{"compound": "Au1 Li1 Mg1 Sn1", "space_group": "F-43m", "method": "PET-MAD-S 1.6 (machine-learned potential)", "enthalpy of formation [eV per atom]": -0.43}
{"compound": "Hf1 O6 Sn2", "space_group": "P-3m1", "method": "optB86b-vdW", "remark": "doubtful: it includes the strain energy of another functional's geometry", "enthalpy of formation [eV per atom]": -2.33}
{"compound": "SrCaZr2O6", "space_group": "I-42m", "method": "MACE-MPA-0 (machine-learned potential)", "enthalpy of formation [eV per atom]": -3.37}
{"compound": "tetranickel nitride", "space_group": "Pm-3m", "method": "PBEsol", "remark": "doubtful: it includes the strain energy of another functional's geometry", "enthalpy of formation [eV per atom]": 0.06}
{"compound": "Cd1 Mg1 O4 Zn2", "space_group": "P3m1", "method": "PBEsol", "enthalpy of formation [eV per atom]": -1.65}
{"compound": "ordered Sn₀.₅Ge₃.₅Hf₃", "space_group": "C2/m", "method": "r2SCAN", "remark": "doubtful: it includes the strain energy of another functional's geometry", "enthalpy of formation [eV per atom]": -0.27}
{"compound": "ordered Sn₀.₂Si₀.₈C", "space_group": "R3m", "method": "LDA", "enthalpy of formation [eV per atom]": 0.07}
{"compound": "CsGaOTe", "space_group": "Pmm2", "method": "MACE-MPA-0 (machine-learned potential)", "enthalpy of formation [eV per atom]": -1.06}
{"compound": "ordered ZrSi₀.₇₅Ge₀.₂₅", "space_group": "P2/m", "method": "SCAN", "remark": "doubtful: it includes the strain energy of another functional's geometry", "enthalpy of formation [eV per atom]": -0.61}
{"compound": "C1 O8 Si2 Sn1", "space_group": "Pmmm", "method": "PBEsol", "enthalpy of formation [eV per atom]": -1.36}
{"compound": "Cu2 Ir1 Ni1", "space_group": "P3m1", "method": "MACE-MPA-0 (machine-learned potential)", "enthalpy of formation [eV per atom]": 0.08}
{"compound": "Ge7 Se1 Te6", "space_group": "R3", "method": "SCAN", "remark": "doubtful: it includes the strain energy of another functional's geometry", "enthalpy of formation [eV per atom]": -0.05}
{"compound": "Bi1 Sb1 Se4 Sn1", "space_group": "I-4m2", "method": "PET-OMAD-S+D3(BJ) (machine-learned potential)", "enthalpy of formation [eV per atom]": -0.26}
{"compound": "B2 Be2 Ta1 V1", "space_group": "P-6m2", "method": "PBEsol", "enthalpy of formation [eV per atom]": -0.60}
{"compound": "InSc2N3", "space_group": "Immm", "method": "PET-OMat-S (machine-learned potential)", "enthalpy of formation [eV per atom]": -1.19}
{"compound": "Ba1 Li2 O5 Y1", "space_group": "P4/mmm", "method": "PBE", "enthalpy of formation [eV per atom]": -2.00}